Q: What does PBEsol give for the (11-20) surface of B2CS (R3m) (4.3 Å film)?
A: The avg. NN distance rNN is 1.625 Å, the z_max − z_min of the slab's atomic positions is 3.312 Å and the minimum distance between any two atoms is 1.485 Å.

Q: What does PBE give for a (1 0 0)-oriented surface of CuS2 (copper disulfide) (Pnnm, no. 58) (11.8 Å film)?
A: The avg. NN distance rNN is 2.155 Å, the z_max − z_min of the slab's atomic positions is 11.09 Å and the minimum distance between any two atoms is 2.045 Å.

Task: estimate the PBE result for a (10-10)-oriented surface of cinnabar-type mercuric telluride (15.1 Å film).
Answer: avg. NN distance rNN 2.743 Å, z_max − z_min of the slab's atomic positions 14.53 Å and minimum distance between any two atoms 2.700 Å

Task: estimate the PBEsol result for a (11-20)-oriented surface of ordered AlAs0.2Sb0.8 (R3m, no. 160) (8.6 Å film).
Answer: avg. NN distance rNN 2.597 Å, z_max − z_min of the slab's atomic positions 7.216 Å and minimum distance between any two atoms 2.433 Å

Q: What does PBE give for a (100)-oriented film of PdPtS2 (about 9 Å thick ({101} on the underlying tetragonal axes), with O for the outermost S)?
A: The avg. NN distance rNN is 2.180 Å, the thickness t measured between outermost atomic centres is 6.445 Å and the substituent–host nearest-neighbor distance in the film is 2.024 Å.

Q: What does PBEsol give for a (11-20)-oriented surface of RuIr (P-6m2, no. 187) (8.1 Å film)?
A: The avg. NN distance rNN is 2.571 Å, the z_max − z_min of the slab's atomic positions is 6.518 Å and the minimum distance between any two atoms is 2.568 Å.

Q: What does PBEsol give for a (0001)-oriented surface of corundum-type indium(III) oxide (R-3c, no. 167) (4.8 Å film)?
A: The avg. NN distance rNN is 2.028 Å, the z_max − z_min of the slab's atomic positions is 3.115 Å and the minimum distance between any two atoms is 1.995 Å.

Q: What does PBE+D3(BJ) give for an ultrathin sheet of ordered GaTe0.5Se0.5 (R3m, no. 160) (1 layer)?
A: The avg. NN distance rNN is 2.514 Å, the thickness t measured between outermost atomic centres is 4.909 Å and the a-axis lattice constant is 3.929 Å.

Task: estimate the PBEsol result for a (0001)-oriented film of Li (lithium metal) (about 10 Å thick, with Au for the outermost Li).
Answer: avg. NN distance rNN 2.584 Å, thickness t measured between outermost atomic centres 6.445 Å and substituent–host nearest-neighbor distance in the film 2.584 Å

Q: What does PBEsol give for a (1 0 0)-oriented surface of WRuO4 (P-421m, no. 113) (4.8 Å film)?
A: The avg. NN distance rNN is 1.868 Å, the z_max − z_min of the slab's atomic positions is 4.230 Å and the minimum distance between any two atoms is 1.815 Å.

Task: estimate the PBEsol result for a (11-20)-oriented surface of VGe2Sb (R3m, no. 160) (5.4 Å film).
Answer: avg. NN distance rNN 2.507 Å and z_max − z_min of the slab's atomic positions 4.423 Å

Q: What does r2SCAN give for a (0 1 0)-oriented surface of Mg2Zn4S3Te3 (Cm, no. 8) (12.4 Å film)?
A: The avg. NN distance rNN is 2.398 Å, the z_max − z_min of the slab's atomic positions is 11.44 Å and the minimum distance between any two atoms is 2.244 Å.

Q: What does PBE+D3(BJ) give for an ultrathin sheet of NbS2 (niobium disulphide) (P63/mmc, no. 194) (5 layers)?
A: The avg. NN distance rNN is 2.464 Å, the thickness t measured between outermost atomic centres is 26.30 Å and the average layer-to-layer distance is 5.790 Å.

Q: What does PBE give for a (0 0 1)-oriented surface of Ca2Sn (dicalcium stannide) (Pnma, no. 62) (9.6 Å film)?
A: The avg. NN distance rNN is 3.197 Å, the z_max − z_min of the slab's atomic positions is 8.695 Å and the minimum distance between any two atoms is 3.110 Å.

Task: estimate the PBE+D3(BJ) result for a sheet of In6Te2Se3S (Cm) (1 layer).
Answer: avg. NN distance rNN 2.660 Å, thickness t measured between outermost atomic centres 5.742 Å, a-axis lattice constant 4.094 Å and cell length b 21.13 Å

Task: estimate the PBE result for a (101)-oriented film of CuO (copper(II) oxide) (about 8 Å thick, with Se for the outermost O).
Answer: avg. NN distance rNN 1.989 Å, thickness t measured between outermost atomic centres 8.051 Å and substituent–host nearest-neighbor distance in the film 2.271 Å

Q: What does PBEsol give for a (11-20)-oriented surface of NiPt (R-3m, no. 166) (9.4 Å film)?
A: The avg. NN distance rNN is 2.527 Å, the z_max − z_min of the slab's atomic positions is 7.898 Å and the minimum distance between any two atoms is 2.454 Å.

Task: estimate the PBEsol result for a (0 1 0)-oriented surface of W2MoGeSi5 (Cm, no. 8) (4.5 Å film).
Answer: avg. NN distance rNN 2.505 Å, z_max − z_min of the slab's atomic positions 3.784 Å and minimum distance between any two atoms 2.475 Å

Q: What does LDA give for a (001)-oriented film of TiAl2 (about 12 Å thick, with Ga for the outermost Al)?
A: The avg. NN distance rNN is 2.688 Å, the thickness t measured between outermost atomic centres is 10.12 Å and the substituent–host nearest-neighbor distance in the film is 2.765 Å.

Q: What does PBEsol give for a (1 0 0)-oriented surface of RuRh (C2, no. 5) (12.6 Å film)?
A: The avg. NN distance rNN is 2.586 Å, the z_max − z_min of the slab's atomic positions is 11.22 Å and the minimum distance between any two atoms is 2.500 Å.

Q: What does rev-vdW-DF2 give for an ultrathin sheet of ordered GeS0.25Se0.25Te0.5 (Pm, no. 6) (2 layers)?
A: The avg. NN distance rNN is 2.608 Å, the thickness t measured between outermost atomic centres is 20.27 Å and the average layer-to-layer distance is 11.56 Å.

Task: estimate the PBE result for a (1 0 0)-oriented surface of pyrite-type palladium diselenide (6.2 Å film).
Answer: avg. NN distance rNN 2.490 Å, z_max − z_min of the slab's atomic positions 4.835 Å and minimum distance between any two atoms 2.460 Å

Q: What does LDA give for a (1 1 0)-oriented surface of stishovite (silicon dioxide) (14.7 Å film)?
A: The avg. NN distance rNN is 1.734 Å, the z_max − z_min of the slab's atomic positions is 14.16 Å and the minimum distance between any two atoms is 1.666 Å.

Q: What does PBEsol give for a (11-20)-oriented surface of In2CTe (R3m, no. 160) (7.9 Å film)?
A: The avg. NN distance rNN is 2.322 Å, the z_max − z_min of the slab's atomic positions is 6.868 Å and the minimum distance between any two atoms is 2.112 Å.